Calculated properties

Compound; Functional; Remark; Thermodynamic threshold energy at 0 K [eV]
gas-phase dissociative ionization e⁻ + ZrMeCl → ZrMe + Cl⁺ + 2 e⁻; ωB97M-V//ωB97X-D3(BJ); "not checked against measurements; a ground state's spin is unsure"; 18.14